r²SCAN predicts that monoclinic HgZr(AsO4)2 in C2/m, #12 has a formation energy from the elements of -1.80 eV per atom.